| Crystal | Symmetry | Functional | Result |
|---|---|---|---|
| Ti6Fe5Ge | Immm | r²SCAN + SOC | magnetic anisotropy constant K 0.017 MJ/m³; E_MAE 0.0035 meV per magnetic atom; spin contribution to the magnetization 0.19 T |
| MoS₄Se₂W₂ | #156 | r²SCAN+rVV10 | me* 0.46 m₀ |
| LuNa₅O₁₆W₄ | #88 | DFT-r2SCAN | 2p orbital population per O atom (occupied states) 4.9; occupied O 2p band center relative to the valence band maximum -1.95 eV |
| Cm₂(C₂O₄)₃·6H₂O | #2 | r²SCAN+rVV10 | largest spin magnetic moment in an atom-centered sphere 6.52 μ_B |
| Bi₂GeTe₃Y₆ | #12 | r²SCAN+rVV10 | 4d orbital population per Y atom (occupied states) 2.0; 4s orbital population per Ge atom (occupied states) 1.4; mean energy of the filled germanium 4s states measured from the Fermi level -8.49 eV; 4p orbital population per Ge atom (occupied states) 3.3; mean energy of the filled germanium 4p states measured from the Fermi level -2.07 eV; 6s orbital population per Bi atom (occupied states) 1.6 |
| Al₂MnPd | #123 | DFT-r2SCAN | E_form -0.57 eV atom⁻¹ |
| MgHgS2 | Pmc21 | DFT-r2SCAN | bulk elastic modulus 58 GPa |
| BiCaHNa₂ | #123 | DFT-r2SCAN | hydrogen electric field gradient (Vzz) 0.042 ×10²¹ V/m²; H quadrupolar asymmetry parameter ηQ 0.00; modulus of the hydrogen nuclear quadrupole coupling e²Qq/h 0.0029 MHz; highest nuclear quadrupole resonance frequency of hydrogen 0.0022 MHz |
| La₂O₅Se₂Ta₂ | #139 | DFT-r2SCAN | first-neighbor distance r(Ta–O) 1.89 Å; first-neighbor distance r(La–O) 2.59 Å; first-neighbor distance r(Ta–Se) 2.82 Å |
| Co₁₂P₇Zr₂ | #174 | DFT-r2SCAN | mean Zr Bader volume 12.5 Å3; mean Co Bader volume 10.1 Å3; mean P Bader volume 13.4 Å3 |
| AlNaSe₄Zn₂ | #121 | r²SCAN+rVV10 | first-neighbor distance r(Al–Se) 2.38 Å; first-neighbor distance r(Zn–Se) 2.48 Å; first-neighbor distance r(Na–Se) 2.72 Å |
| Ag3Bi3ZrSe8 | R-3m | r²SCAN+rVV10 | me* 0.24 m₀ |